Simulation summary

formula  case  theory  remark  result
free-standing Hf0.5Zr0.5O2 slab (parent phase: polar orthorhombic Pca21, orientation: (100), cation layers: 6)  polar axis c, Hf and Zr in alternate planes, 1×2 cell, bare, doped with 1 Ge for Hf per 51 Å² cell, dopants in the outermost cation layer at the face with the lower vacuum level before doping  LDA on r2SCAN+rVV10 geometries  not checked against measurements; the doped film is only metastable  reaction energy for Ge doping that consumes rutile GeO2 and yields monoclinic HfO2 -0.388 eV per Ge; doping-induced shift in the vacuum-level offset (high-E_vac side minus low-E_vac side, as assigned before doping) 0.07 eV
slab model of the monoclinic ZrO2 (-111) surface (P21/c, free-standing, 6 cation layers)  bare, doped with 1 Ge for Zr per 44 Å² cell, dopants in the second cation layer  LDA on r2SCAN+rVV10 geometries  not checked against measurements  reaction energy for Ge doping that consumes rutile GeO2 and yields monoclinic ZrO2 1.027 eV per Ge; change in vacuum-level discontinuity on dopant incorporation (surface near the dopants minus remote surface) -0.08 eV